formula & space group & case & method & remark & result \\
\hline
gas-phase reaction TiCl3(dmae) → TiCl3 + dmae & - & dmae: 2-dimethylaminoethoxo & a collision-limit estimate on r2SCAN-D4//PBE0-D3(BJ) & not checked against measurements & log10 of the upper limit to the high-pressure-limit rate constant (s⁻¹) at 200 °C -25.1; log10 of the upper limit to the high-pressure-limit rate constant (s⁻¹) at 300 °C -17.1; log10 of the upper limit to the high-pressure-limit rate constant (s⁻¹) at 400 °C -11.5 \\
the gas-phase dissociation H2CN → CH2 + N & - & parent molecule: methaniminyl radical & PBE0-D3(BJ)//ωB97X-D3(BJ) & not checked against measurements & bond dissociation energy at 0 K 6.43 eV \\
monoclinic HfO2 & P21/c & W on Hf's site, charge +2, atom: Hf with 7 O at 2.03 to 2.21 Å, 3.9 Å from the defect & HSE06 ΔSCF on r2SCAN geometries & such values missed their lab check, which had only other elements; the frozen core may make Hf's shifts 10 to 20% too large & Hf 4f core-level shift relative to the perfect crystal 0.56 eV \\
CH2CHCHCH2/Ir(211) adsorption system & - & - & optB88-vdW//rev-vdW-DF2 & the same calculation in rev-vdW-DF2 missed its lab check & energy of adsorption (negative = exothermic) -3.26 eV; formation energy with CH4(g) and H2(g) as reference states 1.45 eV \\
gas-phase dissociation WO2(OMe)⁺ → WO2 + OCH3⁺ (rearranged) & - & - & ωB97M-V//ωB97X-D3(BJ) & not checked against measurements; spin-contaminated & energy of dissociation at 0 K 3.18 eV \\
L12 YPd3 & - & at the r2SCAN equilibrium geometry & GGA-PBEsol & - & Fermi velocity averaged over the Fermi surface 6.22 ×10⁵ m/s \\
Si(100)-2×1 with the dangling bond of every dimer atom saturated by one Cl & - & etch step (*Si)2(*SiCl)SiCl + H2O(g) → (*Si)2(*SiCl)Si(OH) + HCl(g) (H2O replacing Cl), supercell cross-section 1.18 nm² & r2SCAN+rVV10 & its k-points omit Γ, so the gap may be too wide & lowest unoccupied orbital energy ε_LUMO of the slab relative to E_vac (post-step, any volatile product removed) -4.52 eV \\
In-Ga-Zn oxide (amorphous, 10:1:1 metal atomic ratio) & - & In atom (bonded to 6 O at 2.13 to 2.30 Å), undefected host, quenched structure no. 3 & r2SCAN with semicore states & such values missed their lab check, which had only other elements; a learned potential made the glass & ¹¹⁵In C_Q 191 MHz \\
bis(cyclopentadienyl)ruthenium adsorbed on a bare Ta(110) slab & - & not dissociated, surface concentration 0.81E14 cm-2 & r2SCAN+rVV10 & partly dissociated, with a bond stretched by over 18% & surface deformation energy 0.57 eV; adsorbate contribution to the deformation energy 8.35 eV; ΔE_int of the deformed adsorbate and slab -13.13 eV; nonlocal dispersion contribution to the adsorption energy -1.08 eV \\
dissociative (e,2e) ionization of gas-phase As(CF3)2 to CF3⁺ and neutral As(CF3) & - & - & B2GP-PLYP-D3(BJ)//ωB97X-D3(BJ) & not checked against measurements & thermodynamic threshold (T = 0 K) 11.45 eV \\
NH3 adsorbed on fluorinated wurtzite ZnO(10-10), with 11.9 F per nm² & - & coverage 0.75 per nm², intact & rev-vdW-DF2//r2SCAN+rVV10 & not checked against measurements; the surface is metastable, as it has a lower form; a bond of the surface opens & adsorption energy, defined as E(adsorbate/surface) − E(surface) − E(free adsorbate) -1.30 eV \\
F on O's site in amorphous In-Ga-Zn oxide (In:Ga:Zn = 3:1:1) & - & at an O site originally bonded to Ga at 1.83 Å, In at 2.07 Å, In at 2.20 Å & r²SCAN & a learned potential made the glass; not checked against measurements; one site in one model; includes a lasting rearrangement of the glass & trap depth Ec − Et (+1/-1) -1.48 eV \\
amorphous In-Zn-O with In:Zn = 1:5 & - & In atom (neighbours O at 2.07, 2.08, 2.12, 2.20 and 2.21 Å; nearest metal Zn at 2.89 Å; 4.27 Å from the defect) at interstitial H (charge 0; as H on metal; nearest metals Zn at 1.7 Å, Zn at 1.7 Å, In at 2.8 Å, Zn at 3.0 Å and In at 3.0 Å) & HSE06 on r2SCAN geometries & a learned potential made the glass; the structure isn't a minimum in HSE06; this form is never the stable one in HSE06 & s-projected atomic spin population (PAW sphere) -0.002 electrons; p-electron spin moment of the atom within its PAW sphere 0.001 electrons; nd↑ − nd↓ in the atom's PAW sphere 0.002 electrons \\
InAs & F-43m & Sb on In's site at the coherent twin boundary on (111), a rotation twin, charge 0 & r²SCAN & - & Bader charge of Sb at the site nearest the fault plane 0.61 e; nearest-neighbour distance of Sb at the site closest to the fault plane 2.775 Å; net atomic charge of Sb from Bader analysis, far from the fault 0.61 e; Sb nearest-neighbour distance far from the fault plane 2.775 Å; relaxation volume at a bulk-like site far from the fault plane 14.1 Å³ \\
vacancy-compensated Gd-doped HfO2 (monoclinic, P21/c) with 6.25% Gd on cation sites and 1.56% vacancies on O sites & - & lattice-matched to the polar phase's (001) plane under +1% biaxial strain, own minimum-energy orientation, cation disorder from a single Hf30Gd2O63 SQS & r2SCAN+rVV10 & not checked against measurements; 4f levels left out & computed band-gap energy (counting any defect levels) 4.33 eV \\
dissociation of adsorbed BHCl2 into adsorbed BCl2 and H on Co(0001) & - & - & r2SCAN+rVV10//rev-vdW-DF2 & the same calculation in rev-vdW-DF2 missed its lab check & reaction barrier measured from the adsorbed reactant 0.33 eV; TS energy vs. gas-phase reactant -1.56 eV \\
beta-Si3N4 & P6_3/m, no. 176 & phosphorus atom occupying a nitrogen lattice site, 6h N site, charge +1, 1 unpaired electron, no free-carrier scattering, 1e20 defects/cm³ & HSE06 (partly with r2SCAN force constants) + T-matrix and Boltzmann transport & the same calculation in r2SCAN missed its lab check on dopants that give free carriers; the defect's scattering is probably a little low; leaves out scattering by the defect's spin or reorientation; this method makes the pure crystal's conductivity far too high & phonon thermal conductivity normal to the c-axis at room temperature 58.4 W/m·K; c-axis lattice thermal conductivity κL at room temperature 110 W/m·K \\
fifth transition state in the aqueous cleavage of the Si-N bond of SiF3-N(SiH3)2 (a cluster model of silicon nitride) by water (helped by HF) & - & 3 further explicit waters, etchant at 1 mol/L, associative path; at this point: Si-F breaks and 2 H transfers & B3LYP-D4/C-PCM & - & Si(central)–N(leaving) bond length 1.962 Å; imaginary frequency magnitude 60 1/cm \\
HfCl4 adsorbed on bare anatase TiO2(001) & - & coverage 0.78 per nm², intact & rev-vdW-DF2//r2SCAN+rVV10 & not checked against measurements; the real surface's reconstruction is left out; a bond of the surface opens & adsorption energy, defined as E(adsorbate/surface) − E(surface) − E(free adsorbate) -3.45 eV \\
amorphous In-Ga-Zn oxide (In:Ga:Zn = 2:1:1) & - & In atom (bonded to 5 O; 3.50 Å from the defect) at an O vacancy holding two H (charge 0; as two H on metals; the missing O was bonded to 2 In and 2 Zn; nearest metals Zn at 2.0 Å, In at 2.1 Å, In at 2.2 Å, Zn at 2.5 Å and Zn at 3.4 Å) & r²SCAN & not checked against measurements; a learned potential made the glass; with the core hole its sign may differ & In 1s binding energy shift without final-state effects, relative to the In average in the defect-free film 0.42 eV; defect-induced initial-state shift in the In 1s binding energy of the same atom 0.09 eV \\
methylated silica glass (SiCOH) with three Si atoms for every two methyl groups (simulation cell Si27C18O45H54) & - & reaction Si-O + HCl → Si-Cl + H-O of one molecule with one Si-O bond, at one 1.64 Å bond picked for a low product, with the attacked Si bonded to 3 O and 1 C, and the leaving O to 2 Si at an angle of 140° to the bond, before the molecule comes & r2SCAN+rVV10 & the glass is a bond-switching model & partial charge of the attacked silicon from Bader analysis 3.16 e; q_Bader(leaving O) -1.65 e \\
the gas-phase reaction HfI4 + SiH3OSiOSiH3 → Hf(SiI(OSiH3)2)I3 & - & second reactant: a molecular model of a twofold Si, which is a silylene; surface modeled: silica & ωB97X-D3(BJ) & - & length of the reacting Hf–I bond in the first reactant 2.64 Å; MBO(Hf–I) for the reacting bond in the first reactant 1.26; Hirshfeld atomic charge on hafnium in reactant 1 0.39 e \\
Ti3B4 & Immm, no. 71 & r²SCAN geometry, a < b < c setting & r²SCAN & - & Fermi velocity averaged over the Fermi surface 4.76 ×10⁵ m/s \\
CuAl2 & I4/mcm, no. 140 & free-standing 2.83 nm thick (110) film, 27-atomic-layer slab, Al-terminated on both sides, unrelaxed spacing of 0.77 Å to the subsurface Cu layer & r²SCAN & this method missed its lab check on elements' work functions & work function 4.41 eV \\